rhombohedral ordered MgTe0.5Se0.5 (R3m) by DFT (r2SCAN) → lattice thermal conductivity in its best direction at 300 K by the Boltzmann equation in r2SCAN 14.11 W/(m K)
orthorhombic Ca2 Si3 Zn2 (Cmcm) by DFT (r2SCAN) → volume 19.1 Å³ per atom
MnP-type NiSi (Pnma) by DFT (r2SCAN) → formation energy -0.47 eV per atom [experimental value: formation enthalpy = -86.1 kJ/mol (298 K)]
TiCuGa2 (P4/mmm) by DFT (r2SCAN) → formation energy -0.40 eV per atom
tetragonal Ca2 In1 P3 Pt7 (I-4m2) by DFT (r2SCAN) → resistivity at 300 K 73.0 μΩ cm
hexagonal Lu1 O3 Sc1 (P6_3cm) by G0W0 from r2SCAN (with r2SCAN's spin-orbit coupling added) → theoretical least direct gap by G0W0 with spin-orbit coupling 5.48 eV, theoretical excess of the least direct gap over the band gap by G0W0 with spin-orbit coupling 0.00 eV
In4GeSb2Te (I-42m) by DFT (r2SCAN) → formation energy -0.25 eV per atom
tetragonal Cd1 Ge1 Te4 Tl2 (I-42m) by hybrid DFT (HSE06) → complexity factor of the electrons in HSE06 1.8, electron mass in HSE06, in the lightest direction 0.48 mₑ, electron mass in HSE06, in the heaviest direction 0.61 mₑ, least vertical distance from the electrons' band to the next, near its edge, in HSE06 0.45 eV, assured complexity factor of the electrons in HSE06 1.7, assured density-of-states mass of the electrons in HSE06 0.76 mₑ
tetragonal Hf1 In1 (P4/mmm) by DFT (r2SCAN) → net magnetic moment 0.00 μB per atom
monoclinic Al2 Se1 Te2 (Cc) by hybrid DFT (HSE06) → theoretical band gap 2.83 eV
alpha-Hf2O(PO4)2 by AMSET (on r2SCAN's bands) → mobility of electrons in the photodiode 6.5 cm²/(V s), mobility of holes in the photodiode 2.9 cm²/(V s)
cubic Cr1 Cu6 O8 (Fm-3m) by Boltzmann equation in r2SCAN+U (remark: without scattering by spins) → ratio of the best direction's lattice thermal conductivity to the worst's at 300 K by the Boltzmann equation in r2SCAN+U 1.00, lattice thermal conductivity in its worst direction at 300 K by the Boltzmann equation in r2SCAN+U 11.91 W/(m K), mean lattice thermal conductivity at 300 K by the Boltzmann equation in r2SCAN+U 11.91 W/(m K), mean lattice thermal conductivity in r2SCAN+U at 300 K in grains of 20 nm 3.84 W/(m K)
cubic ordered Hf0.25Zr0.75C (Pm-3m) by phonons alone in r2SCAN, at 300 K → mean free path of electrons at 300 K in r2SCAN 23.0 nm
rhombohedral O6 Pt1 Sr4(11-20) surface (R-3c) by DFT (r2SCAN) → ionization potential 3.26 eV
chalcopyrite ZnSnAs2 by r2SCAN+rVV10 → lattice thermal conductivity along a at 300 K by the Boltzmann equation in r2SCAN 17.69 W/(m K), lattice thermal conductivity along b at 300 K by the Boltzmann equation in r2SCAN 17.69 W/(m K), lattice thermal conductivity along c at 300 K by the Boltzmann equation in r2SCAN 18.68 W/(m K), free path beyond which half of the heat is carried at 300 K by the Boltzmann equation in r2SCAN 249.9 nm, mean lattice thermal conductivity with one isotope of each element at 300 K by the Boltzmann equation in r2SCAN 18.51 W/(m K), share of the heat-carrying phonons' scattering that is by four-phonon collisions at 300 K by the Boltzmann equation in r2SCAN 11.9 % [experimental value: thermal conductivity = 15 W/(m K) (chalcopyrite, 300 K), thermal conductivity = 7.4 W/(m K) (298 K)]
YAl (Pm-3m) by DFT (r2SCAN) → formation energy -0.44 eV per atom
cubic W7 Zr1 (Im-3m) by Ziman's formula (on r2SCAN's electron-phonon coupling, with PBEsol's spin-orbit correction) → rise of the phonon-limited resistivity with temperature at 300 K in r2SCAN, with any correction for spin-orbit coupling 0.369 % per K
shandite Rh3Sn2S2 (R-3m), no spin by DFT (r2SCAN) → formation energy -0.55 eV per atom
CaFe2O4-type BaLa2O4 by hybrid DFT (HSE06) → net magnetic moment 0.00 μB per atom
hexagonal Ag1 Si1 Yb1 (P-62m) by DFT (r2SCAN) → density 8.65 g/cm³, energy above competing phases 19 meV/atom, cohesive energy 3.67 eV/atom, states at Fermi level 1.74 per eV per atom
tetragonal N2 Sr1 Ti1 (P4/nmm) by a thermal average over PBEsol's bands (fitted to HSE06's) → electrons' conductivity mass 0.30 mₑ
KRh2As2 (I4/mmm) by G0W0 from r2SCAN → lifetime of electrons at 2 eV by G0W0 2.8 fs, inelastic mean free path of electrons at 2 eV by G0W0 1.2 nm, inelastic mean free path of electrons at 5 eV by G0W0 1.36 nm, lifetime of holes at 2 eV by G0W0 7.7 fs, inelastic mean free path of holes at 2 eV by G0W0 2.3 nm
rhombohedral C4 Nb1 Zr3 (R-3m) by DFT (r2SCAN) → phonon-limited resistivity at 300 K along the best direction 36.14 μΩ cm
orthorhombic Ir1 O5 Sr2 (Pnma) by DFT (r2SCAN) → largest atomic moment 1.03 μB, magnetisation 0.00 T, lead of parallel spins over the best other order -53 meV per magnetic atom
orthorhombic Dy2 O4 Sr1 (Pnma) by G0W0 from r2SCAN (remark: 4f levels left out) → theoretical least direct gap by G0W0, before the exciton 5.99 eV
orthorhombic Ga1 Nb5 (Cmmm) by DFT (r2SCAN) → density 8.46 g/cm³, energy above competing phases 38 meV/atom, cohesive energy 5.98 eV/atom, states at Fermi level 0.85 per eV per atom
Ba12Ga3O4 (Im-3) by r2SCAN+rVV10 → volume 33.4 Å³ per atom
monoclinic Ca2 La1 O6 Ru1 (Pc) by hybrid DFT (HSE06) → theoretical least direct gap 2.89 eV, theoretical band gap with spin-orbit coupling 2.83 eV
rhombohedral As2 Cd1 Sn2 (R-3m) by r2SCAN+rVV10 → shear modulus 27 GPa, Young's modulus 70 GPa
hexagonal ordered GaSe0.75S0.25 (P6_3mc) by r2SCAN+rVV10 → lattice thermal conductivity in its best direction at 300 K by the Boltzmann equation in r2SCAN 25.20 W/(m K)
monoclinic Ga2 In1 Te3 (C2/m) by r2SCAN+rVV10 → lattice thermal conductivity along a at 300 K by the Boltzmann equation in r2SCAN 1.59 W/(m K), lattice thermal conductivity along b at 300 K by the Boltzmann equation in r2SCAN 7.62 W/(m K), lattice thermal conductivity along c at 300 K by the Boltzmann equation in r2SCAN 1.96 W/(m K), free path beyond which half of the heat is carried at 300 K by the Boltzmann equation in r2SCAN 48.9 nm, mean lattice thermal conductivity with one isotope of each element at 300 K by the Boltzmann equation in r2SCAN 4.00 W/(m K), share of the heat-carrying phonons' scattering that is by four-phonon collisions at 300 K by the Boltzmann equation in r2SCAN 10.0 %
tetragonal Pd2 Ti3 (P4/mmm) by DFT (r2SCAN) (remark: the magnetic order is undecided) → largest atomic moment 0.68 μB, magnetisation 0.08 T, size of the spin polarisation at Fermi level 2 %, lead of parallel spins over the best other order -7 meV per magnetic atom